PBEsol+D3(BJ) predicts that MgIn2P2 (space group P6_3/mmc) has an electronic density of states near the Fermi level (within about 0.2 eV) of 0.060 states/eV per atom.